Calculated properties

Q: What does LAK give for Ni8PdAu3 [P-6m2]?
A: The density of states within about 0.4 eV of the Fermi level is 0.968 states/eV per atom, the spin polarisation near the Fermi level is -70.74 % and the largest spin moment on one atom is 1.035 μB.

Q: What does r2SCAN-L give for A15 Ta3Sn?
A: The density of states within about 0.2 eV of the Fermi level is 1.120 states/eV per atom.

Q: What does r²SCAN give for RbIn3I4 [Cmmm]?
A: The elastic Debye temperature is 106.4 K.

Task: estimate the PBEsol result for Fe4P5O13 [P-1] (remark: not the ground state; without LO-TO splitting).
Answer: top optical phonon 831 cm-1

Q: What does r2SCAN+D3(BJ) give for hexagonal Sb2Te [P-3m1] (under uniaxial strain of +1.5% in the [11-20] direction)?
A: The density of states within about 0.2 eV of the Fermi level is 0.067 states/eV per atom, the energy relative to the unstrained cell is 1.115 meV/atom and the uniaxial stress, positive in tension is 0.770 GPa.

Q: What does HSE06 give for LiNbO3-type ZnGeO3 [R3c] (at 4.5 GPa)?
A: The lattice constant a is 4.992 Å, the lattice constant c is 12.95 Å, the density is 6.632 g/cm³, the mean distance to the nearest neighbour is 1.881 Å, the shortest distance from Zn to its first shell of neighbours is 1.971 Å and the longest distance from Zn to its first shell of neighbours is 1.971 Å.

Q: What does LDA give for 2H delafossite YCuO2 (-3% equibiaxial strain in (0001))?
A: The mean electron mass is 0.65 m_e.

Task: estimate the MACE-MPA-0 (machine-learned potential) result for AlPbSb [P-3m1] (remark: doubtful: it relaxed to a cell whose proportions differ from the given one's by over 8%; without LO-TO splitting).
Answer: top optical phonon 322 cm-1

Q: What does WC give for NaCP [Cm] (at 0.5 GPa)?
A: The mean electron mass is 0.61 m_e.

Task: estimate the PBEsol result for Ni2AuAgSb4 [P2/m].
Answer: elastic Debye temperature 224.6 K

Q: What does rVV10 give for VPt2SSe5 [P3m1] (AFM, alternating (10-10) planes)?
A: The net moment is 0.0 μB/atom.

Task: estimate the SevenNet-0 (machine-learned potential) result for SrMnHgGa2 [P4/mmm].
Answer: volume 23 Å³/atom